With LDA, we obtain for Al substituting for Ga (12-fold site) in CaPtGa5 (space group P4/mmm) (1 in 20) (remark: doubtful: it includes the strain energy of another functional's geometry) a ΔE_sub of 0.07 eV.
With r²SCAN, we obtain for a Ni_Pt center (4-fold site) in tetragonal Sr₂Pt₃AgSn₄ (space group P4̄m2) (1-in-12 replacement) a ΔE_sub of 1.25 eV.
Calculations on an In_Al center in tetragonal Zn₃Al (space group I4/mmm) (1-in-8 replacement) with HSE06 yield a ΔE_sub of 0.24 eV.
With PBEsol+D3(BJ), we obtain for Sb substituting for Ge (site 2 of 2) in SnGe3O8 (space group C2) (1 in 6) (remark: doubtful: it includes the strain energy of another functional's geometry) a ΔE_sub of 2.07 eV.